CeLaZn₄ (Imm2), +1.5% (001) biaxial strain, out-of-plane dimension fixed; DFT-PBEsol; mean distance to the nearest neighbour 2.752 Å; shortest distance from La to its first shell of neighbours 3.118 Å; longest distance from La to its first shell of neighbours 3.851 Å